According to r2SCAN on HSE06 geometries, Al on Y's site next to Hf on Y's site in cubic Y2O3 (Ia-3) (charge 0, spin 1/2, on the Y site with 6 O at a mean 2.28 Å and the Y site with 6 O at a mean 2.28 Å, about C1 symmetry, nucleus: Hf with 6 O at 2.00 to 2.20 Å, part of the defect, 5.19 Å from the atom with the most spin) has a Voronoi spin population of the atom of 0.004 electrons.
At the B2GP-PLYP-D3(BJ)//ωB97X-D3(BJ) level, gaseous NbCl4(OiPr) (name: tetrachloro(isopropoxo)niobium) (remark: not checked against measurements; the ion is at best metastable) shows an adiabatic ionisation energy of 9.48 eV.
At the rev-vdW-DF2 level, solid Ru(C9H5F3N3)2(CO)2 (C9H5F3N3 has SMILES FC(F)(F)c1cc(-c2ccccn2)[n-]n1) (molecular solid, Pbca (No. 61), 8 formula units per unit cell) shows a Ru-C bond length (avg.) of 1.871 Å, a Ru-N bond length (avg.) of 2.102 Å, a min. intermol. N-H dist. of 2.38 Å, a min. intermol. F-H dist. of 2.33 Å, a closest approach of hydrogen atoms in different molecules of 2.10 Å and a min. intermol. Ru-C dist. of 4.22 Å.
At the r²SCAN level, interstitial B in α-quartz SiO2 (P3221) (net spin 0 μB at charge -1 and 1 μB at charge -2, in a metastable form at charge -2) (remark: such values missed their lab check) shows a reorganization energy in charge state -1, from the optimized geometry of charge state -2 of 1.27 eV, a mean number of phonons emitted (Huang–Rhys factor) on relaxing in charge state -1 from the charge -2 geometry of 42, an effective vibrational energy ħΩ of the charge -1 state along the -1/-2 configuration coordinate of 24 meV, an effective vibrational energy ħΩ of the charge -2 state along the -1/-2 configuration coordinate of 30 meV and a spectral width of the emission at T = 0 K (h⁺ capture, initial q = -2) of 0.59 eV.
According to r2SCAN+rVV10//rev-vdW-DF2, CH3CH2CHC(a) → CH3CHCHC(a) + H(a) on the Pt(111) facet (remark: not checked against measurements) has a ΔE_rxn (species adsorbed separately) of -0.05 eV.
According to PBEsol with a finer k-mesh on r2SCAN+rVV10 geometries, a short-circuited Ru(0001)/Hf0.5Zr0.5O2(111)/Ru(0001) capacitor with a polar Pca2_1 film (6 cation planes thick, ordered alloy, hcp Ru strained to fit the film, abrupt single-domain model, polarization counted from cubic fluorite, with Pt in place of the metal of the electrode's first plane at its top interface, at the top electrode) (remark: the same calculation in r2SCAN+rVV10 missed its lab check; includes any change in the interface's bonding) has an electron barrier change ΔΦn upon polarization switching (away from the electrode minus toward it) of 0.21 eV.
At the RPBE on rescaled PBEsol geometries level, the solute element Ag at the (111)-oriented free surface of cubic Co (cobalt metal) (Fm-3m, cubic) (Ag_ad bound to the close-packed B-step with a triangular microfacet, one adatom per 7.3 Å step length, non-reconstructed (332) vicinal slab, 11.3 Å terraces) shows a magnetic moment on the Ag atom of 0.0 Bohr magnetons.
At the G0W0@ωB97X-D3(BJ)//ωB97X-D3(BJ) level, gaseous TiCl(OH)2 (name: chlorodihydroxotitanium) (remark: not checked against measurements) shows a binding energy of occupied level 1, counted from the highest, with levels of like energy grouped of 8.4 eV, a binding energy of occupied level 2, counted from the highest, with levels of like energy grouped of 11.3 eV, a binding energy of occupied level 3, counted from the highest, with levels of like energy grouped of 11.5 eV, a binding energy of occupied level 4, counted from the highest, with levels of like energy grouped of 12.2 eV, a binding energy of occupied level 5, counted from the highest, with levels of like energy grouped of 12.4 eV and a binding energy of occupied level 6, counted from the highest, with levels of like energy grouped of 12.7 eV.
At the PBEsol on r2SCAN geometries level, a single interstitial V atom in a-Ta50Si20N30 (geometry-optimized from the largest cavities, site average) (remark: not checked against measurements; a learned potential made the glass; an estimate, as the glass settled further at some sites) shows a formation energy in the V-rich limit (bulk V reference) of -0.53 eV.
At the HSE06 on r2SCAN geometries level, an O atom (bonded to 1 In and 2 Ga at 1.87 to 2.17 Å) in amorphous In-Ga oxide (In:Ga = 1:1) (defect-free, quenched sample 7) (remark: such values missed their lab check; a learned potential made the glass) shows a ¹⁷O quadrupole coupling constant (C_Q) of -4.01 MHz.
At the r²SCAN level, N substituting for C adjacent to a C vacancy in 3C-carborundum (polytype 3C, total charge Q = 0, local symmetry Cs) shows an average N–Si bond length over 3 bonds to the defect N of 1.800 Å and a total spin magnetic moment of 1 Bohr magnetons.
At the level of a mean-field microkinetic model on optB88-vdW//rev-vdW-DF2 (worse than guessing on published processes), thermal ALD of Rh on Rh(111) from Rh(acac)3, then AlH3(N(CH3)3) (doses: 10 Pa for 2 s then 100 Pa for 10 s, with 5 s purges, acac: acetylacetonate) (remark: this model missed its lab check; the model has no sink for the precursor's carbon, so any that stays limits growth; the cycles deposit an excess of the co-reactant's metal, with solid RhAl favoured; the co-reactant alone keeps depositing its own metal) shows a net per-cycle Rh growth at 100 °C of 0.00 atoms/nm².
According to harmonic transition-state theory on rev-vdW-DF2, the surface step AlH2(CH3)* → AlH2* + CH3* on Al-terminated ZrAl3(110) with the D0₂₃ structure (remark: this method missed its lab check on barriers) has a log10 of the forward rate coefficient in s⁻¹ at 200 °C of 7.2, a log10 of the forward rate coefficient in s⁻¹ at 300 °C of 8.2, a log10 of the forward rate coefficient in s⁻¹ at 400 °C of 8.8, a log10 of the reverse rate constant in s⁻¹ at 300 °C, per site at unit coverages of 12.0 and a log10 of the reactive sticking coefficient at 300 °C of 0.0.
At the RPBE//rev-vdW-DF2 level, SiH2CH3 adsorbed on the N(CH3)2-precovered Si-terminated Mo3Si(110) surface (3.7 N(CH3)2/nm²) (in-plane cell area 1.35 nm²) (remark: the same calculation in rev-vdW-DF2 missed its lab check on clean surfaces; the layer rearranges into a higher form than its reference, and a lower one may exist; the search may have missed a lower arrangement of the layer) shows a formation energy w.r.t. CH4(g) + SiH4(g) + H2(g) of -0.09 eV and a shift in adsorption energy vs. the clean surface (positive if weaker) of 0.31 eV.
At the r2SCAN+rVV10 on rev-vdW-DF2 geometries level, an ordered monolayer of the amine C4H11N (R-NH2 → RNH2*, R = butyl) on bare tetragonal SrTiO3(001), TiO2-ended (remark: this kind of calculation missed its lab check) shows a grafting density σ with the lower energy per molecule (tested at 3.3 and 4.95) of 3.30 molecules/nm².
At the r2SCAN ΔSCF level, an In atom (with a share of the trapped electrons; neighbours O at 2.15, 2.22, 2.23 and 2.39 Å; nearest metal Zn at 2.69 Å; 3.71 Å from the defect) at an O vacancy (charge 0; the missing O was bonded to 3 In and 1 Zn; nearest metals In at 2.2 Å, In at 2.3 Å, Zn at 2.4 Å, Zn at 3.2 Å and Zn at 3.2 Å) in In-Ga-Zn oxide (amorphous, 2:1:3 metal atomic ratio) (remark: not checked against measurements; a learned potential made the glass; it may ionize in a larger cell; includes a lasting rearrangement of the glass) shows an In 3d core-level binding energy shift relative to the In average in the defect-free film of -0.64 eV.
At the RPBE on r2SCAN geometries level, Si substituting for N in hexagonal VN (vanadium mononitride) (P-6m2, hexagonal) (Δμi ≤ 0 and vacancy E_f ≥ 0 as the only bounds on the rich limits, no limits from other compounds) (remark: not checked against measurements) shows a solution energy of Si under V-rich conditions, relative to bulk Si of 3.90 eV and a solution energy of Si under N-rich conditions, relative to bulk Si of 5.85 eV.
At the G0W0@ωB97X-D3(BJ)//ωB97X-D3(BJ) level, gaseous Co(MeCp)2 (name: bis(methylcyclopentadienyl)cobalt) (remark: not checked against measurements) shows a binding energy of occupied level 1, counted from the highest, with levels of like energy grouped of 5.6 eV, a binding energy of occupied level 2, counted from the highest, with levels of like energy grouped of 6.9 eV, a binding energy of occupied level 3, counted from the highest, with levels of like energy grouped of 7.6 eV, a binding energy of occupied level 4, counted from the highest, with levels of like energy grouped of 7.9 eV, a binding energy of occupied level 5, counted from the highest, with levels of like energy grouped of 8.3 eV and a binding energy of occupied level 6, counted from the highest, with levels of like energy grouped of 8.4 eV.
According to transition-state theory with Eckart tunneling on ωB97M-V//ωB97X-D3(BJ), the homogeneous gas-phase conversion of TaBr5 to Ta(N(CH3)2)Br4 by ligand exchange with Al(N(CH3)2)3 releasing Al(N(CH3)2)2Br (remark: not checked against measurements; in ωB97M-V at 300 °C it's limited by collisions, so only an upper bound; overstated, as the saddle lies below the reactants) has a log10(k∞/k_coll) at 100 °C of 0.0, a log10(k∞/k_coll) at 200 °C of 0.0, a log10(k∞/k_coll) at 300 °C of 0.0 and a log10(k∞/k_coll) at 400 °C of -0.2.
According to RPBE + harmonic transition-state theory on rescaled rev-vdW-DF2 geometries and vibrations, P in-diffusion at Si-terminated IrSi(011) (lattice parameters b < a < c, 1.3 P atoms per nm², most stable surface site → most stable site 0–2.15 Å deep) (remark: not checked against measurements; a lower route may have been missed; the saddle leads to a state with a displaced host atom) has a log10 of the rate coefficient in 1/s at 200 °C of -11.7, a log10 of the rate coefficient in 1/s at 300 °C of -7.5 and a log10 of the rate coefficient in 1/s at 400 °C of -4.6.
At the r2SCAN+rVV10 level, the reaction Zr-O + H2S → Zr-SH + H-O of one molecule with one Zr-O bond in ZrO2 (amorphous) (one reaction site selected for a low transition state, bond length 2.23 Å, 6 O on the attacked Zr, 4 Zr on the leaving O, angles to that bond at O of 96°, 100° and 121°) (remark: this method missed its lab check on reaction energies; a learned potential made the glass; other bonds change too; the search is unsure in glasses with a metal; the attacked bond doesn't fully break) shows a ΔE_rxn (vs. free molecule + empty glass, negative = favourable) of 0.33 eV.
According to LAK on r2SCAN geometries, an H atom (neighbours Ga at 1.68 Å (which has 4 O), Zn at 1.93 Å (3 O); nearest O at 2.60 and 2.66 Å) at an O vacancy holding one H (charge 0; as H on metal; the missing O was bonded to 1 Ga and 3 Zn; nearest metals Ga at 2.0 Å, Zn at 2.0 Å, Zn at 2.5 Å, Zn at 2.5 Å and Zn at 2.8 Å) in amorphous Ga-Zn oxide (Ga:Zn = 1:2) (remark: a learned potential made the glass; this form is never the stable one in HSE06) has a Ns↑ − Ns↓ in the atom's PAW sphere of 0.011 electrons.
At the harmonic transition-state theory on RPBE//rev-vdW-DF2 level, the reaction Si2H6* → SiH3SiH2* + H* on Ru/Si-terminated CsCl-type RuSi(110) precovered with 7.2 Cl per nm² (0.97 nm² cell) (remark: the surface itself rearranges; the layer rearranges into a higher form than its reference, and a lower one may exist; any barrier to entering the layer is left out) shows a base-10 logarithm of the reaction probability per incident gas molecule at 300 °C, if not blocked by the layer of -11.9.
At the HSE level, near-interface Ga_Hf in an a-HfO2/a-In3GaZn2O8 stack (0.1 Å from interface 1 in a-In3GaZn2O8, coordinated by 6 O) (remark: one site in one model) shows a net spin magnetic moment in charge state 0 of 1 Bohr magnetons, a shortest bond distance from the Ga atom, to a neighbouring O, charge state 0 of 1.889 Å, an intrinsic atomic orbital (IAO) partial charge of Ga in charge state 0 of 1.03 e and a highest Hirshfeld atomic spin density, on O, q = 0 of 0.55 Bohr magnetons.